Nb2Re2Se7Te in Pm
functional: PBE+D3(BJ)
V/N: 20.7 Å^3/atom